Computed values

We ran HSE06 hybrid DFT on the (Nb_Zr–F_O) defect complex in monoclinic zirconia in P21/c (charge 0, spin 1, on the O site with 3 Zr at a mean 2.09 Å, about C1 symmetry, nucleus: Zr with 7 O at 2.06 to 2.27 Å, 3.38 Å from the atom with the most spin) (remark: not checked against measurements) and found that its ⁹¹Zr quadrupole coupling constant CQ is -22.5 MHz and its quadrupole asymmetry parameter is 0.36.
When Si (Fd-3m) with Zn on 0.781% of the Si sites (3.9×10²⁰ cm⁻³) (periodic array of neutral dopants, at the undoped r2SCAN lattice, no spin-orbit coupling) is calculated with TASK on r2SCAN geometries (remark: not checked against measurements; its carriers are neither clearly free nor bound; the valence band edge is ill-defined), the energy shift on doping of the lowest component of the split valence band maximum in the minority-spin channel is -0.319 eV, the spectral weight of the lowest sublevel of the split VB edge for minority spin is 32 %, the change in energy with doping of the next-to-lowest level split from the top of the valence band, for minority spin is 0.260 eV and the spectral weight of the second-lowest VBM-derived level (minority spin) is 67 %.
We ran ωB97X-D3(BJ) on the gas-phase formation of TaH2F3 and BH2F from TaHF4 and BH3 via ligand exchange and found that its Ta-H bond length in the first product (bond formed by the reaction) is 1.75 angstrom, its Mayer bond index for the Ta-H bond formed in the first product is 0.97, its Hirshfeld atomic charge of tantalum in product 1 is 0.84 e, its d(B–F) of the new bond in the second product is 1.32 angstrom, its Mayer bond order of the second product's new boron–fluorine bond is 1.21 and its partial atomic charge of boron in the second product (Hirshfeld method) is 0.26 e.
We ran r2SCAN on HSE06 geometries on Co_Si in sinoite (disilicon dinitride oxide) (charge 0, spin 5/2, about C1 symmetry, nucleus: Si with 1 O at 1.62 Å and 3 N at 1.71 to 1.73 Å, 3.06 Å from the atom with the most spin) and found that its ∫(ρ↑ − ρ↓) dV over the atom's Voronoi cell is 0.016 electrons.
When an O atom (bonded to 2 In and 1 Ga; 3.26 Å from the defect) at interstitial H (charge +1; as a hydroxyl; nearest metals In at 2.5 Å, In at 2.7 Å, In at 2.9 Å, In at 3.2 Å and In at 3.3 Å) in non-crystalline In-Ga oxide of metal composition In:Ga = 3:1 is calculated with HSE06 on r2SCAN geometries (remark: such values missed their lab check; a learned potential made the glass), the ¹⁷O C_Q is 4.68 MHz.
We ran r2SCAN + harmonic transition-state theory on N migration by the interstitial mechanism in RuO2 in P42/mnm (at rest N takes a site of O and pushes that atom out, under 1 bar each of NH3 and H2, as if the solution stayed dilute and no compound formed) (remark: not checked against measurements; run without spin, though r2SCAN would give the crystal moments) and found that its base-10 logarithm of the permeability in atoms per meter per second at 100 °C is -56.7, its base-10 logarithm of the permeability in atoms per meter per second at 400 °C is -20.7 and its base-10 logarithm of the permeability in atoms per meter per second at 800 °C is -3.7.
When a C atom (in C5HF6O2; bonded to O and 2 C; one of 2 alike) of reacted hexafluoroacetylacetone (enol) (split into C5HF6O2 (on Zn) and H (on O)) on hydroxylated wurtzite ZnO(10-10) with 3.0 on-top OH, 3.0 μ-OH and 3.0 H2O per square nanometre (surface coverage 0.75 nm⁻²) is calculated with r2SCAN ΔSCF on r2SCAN+rVV10 geometries (remark: not checked against measurements; other products may be lower), the initial-state part of the C 1s shift (relative to C bonded to O and 2 C in gaseous Hhfac, a mean over 2 such atoms) is -0.81 eV.
We ran r2SCAN+rVV10 on polar Pca2₁ HfO2 with cation-site fractions of 6.25% Ca and 12.5% Ta (cell and ions relaxed to zero stress, single Hf26Ta4Ca2O64 SQS cell, single-domain state, 1 along the long axis, 3 along P measured from the fluorite phase) (remark: not checked against measurements; the atoms moved further after the cell was relaxed, which leaves some stress) and found that its C44 is 92 GPa, its C55 is 91 GPa and its C66 is 133 GPa.
We ran harmonic transition-state theory on rev-vdW-DF2 on Rh(1,5-cyclooctadiene)* + O* → Rh* + cyclo[CH(O)CH2CH2CHCHCH2CH2CH]* on the Rh(100) surface (cod: 1,5-cyclooctadiene) (remark: this method missed its lab check on barriers; the saddle is only one stage's, and another may be higher; DFT didn't follow the whole path) and found that its log₁₀(k1/s⁻¹), forward step, per site with θ = 1 for each adsorbed reactant, T = 200 °C is -8.8, its log₁₀(k1/s⁻¹), forward step, per site with θ = 1 for each adsorbed reactant, T = 300 °C is -5.3, its log₁₀(k1/s⁻¹), forward step, per site with θ = 1 for each adsorbed reactant, T = 400 °C is -2.8 and its log10 of the site-normalized backward rate constant in s⁻¹ at unit coverages, 300 °C is 2.3.
When a Si atom (in C2H8NSi; bonded to 2 H and N, and to F of the surface) of reacted SiH3(NMe2) (split into C2H8FNSi (with F from the slab, with no bond to the surface) and H (on Si)) on (2×1)-reconstructed Si(100) surface with each dimer atom capped by one F (surface coverage 0.85 nm⁻²) is calculated with r2SCAN ΔSCF on r2SCAN+rVV10 geometries (remark: not checked against measurements; other products may be lower), the core-level Si 2p3/2 binding-energy shift (relative to Si bonded to 3 H and N in gaseous SiH3(NMe2)) is 0.63 eV, the initial-state part of the Si 2p3/2 shift (relative to Si bonded to 3 H and N in gaseous SiH3(NMe2)) is 1.69 eV and the final-state (screening) part of the Si 2p3/2 shift (relative to Si bonded to 3 H and N in gaseous SiH3(NMe2)) is -1.06 eV.
We ran r2SCAN+rVV10 on a 6-layer stack of BN in Ab Bc Ca Bc Ab Bc stacking (site order: bottom to top, uppercase = anion) (remark: not checked against measurements) and found that its valence-band maximum (VBM) at K vs. vacuum above the slab is -5.979 eV, its wavefunction weight on layer 1 from the bottom at the valence band edge Ev is 100 %, its wavefunction weight on layer 2 from the bottom at the valence band edge Ev is 0.00 %, its wavefunction weight on layer 3 from the bottom at the valence band edge Ev is 0.00 %, its wavefunction weight on layer 4 from the bottom at the valence band edge Ev is 0.00 % and its wavefunction weight on layer 5 from the bottom at the valence band edge Ev is 0.00 %.
We ran r2SCAN meta-GGA on O on C's site at the C core of the Frank partial of vacancy type in SiC in P63mc (4H polytype, Burgers vector 1/4[0001], line along ⟨11-20⟩, fault plane (0001), lowest core structure found, one defect per 12.3 Å of line) (remark: this method missed its lab check in Si) and found that its segregation energy from the bulk (charge state +2) to the dislocation core (charge state +1), Fermi level at mid-gap, sign chosen so that positive means attraction is 2.41 eV, its binding energy to the dislocation in charge state +2 (positive = attractive) is 1.27 eV, its binding energy to the dislocation in charge state +1 (positive = attractive) is 2.81 eV and its binding energy to the dislocation in charge state 0 (positive = attractive) is 3.56 eV.
When ScBr3* → ScBr2* + Br* on Al/Sc-terminated Al3Sc(111) with 3.4 preadsorbed CH3CH(CH2)CH3 per nm² (simulation cell of 1.16 nm² in the surface plane) is calculated with harmonic transition-state theory on RPBE//rev-vdW-DF2 (remark: the barrier may be too high, as the path starts above the reactants' lowest state; the saddle has no imaginary mode on a rigid slab; the layer rearranges into a higher form than its reference, and a lower one may exist; any barrier to entering the layer is left out; may be too fast, as any rise to the separated fragments isn't counted), the log10 of the reactive sticking probability at 300 °C, assuming no blocking by the layer is -20.6.
We ran PBEsol on HSE06 geometries on the (N_As–Ga_As) defect complex in zinc-blende gallium arsenide (charge +1, spin 1/2, about C1 symmetry, nucleus: As with 4 Ga at 2.45 to 2.47 Å, 3.83 Å from the atom with the most spin) and found that its eQV_zz/h at the ⁷⁵As nucleus is 28.8 MHz and its ∫(ρ↑ − ρ↓) dV over the atom's Voronoi cell is 0.039 electrons.
We ran r2SCAN meta-GGA on the (Si_Y–Hf_Y) defect complex in bixbyite yttrium oxide (charge -1, C1 symmetry, local vibrational mode: the 2nd highest of 2 found about its light atoms, mainly a stretch of O-Si) and found that its fraction of the mode's kinetic energy on one O atom 1.72 Å from the defect Si atom is 0.59, its kinetic energy distribution (KED) fraction for the Si atom in the defect is 0.24, its fraction of the mode's kinetic energy on one O atom 1.71 Å from the defect Si atom is 0.02 and its angle between ⟨110⟩ and the displacement of the defect Si atom is 22 °.
We ran RPBE on rescaled r2SCAN geometries on fluorine diffusing interstitially in Ni2Al3 in P-3m1 (remark: not checked against measurements; the barrier within one plane is at rougher settings; one hop wasn't confirmed by a DFT saddle, so a barrier may be higher; reaching this path from the most stable site may cost more) and found that its Em in the (001) plane (w/o ZPE) is 0.98 eV and its ZPE-corrected (001) in-plane migration barrier (ZPE from r2SCAN) is 0.95 eV.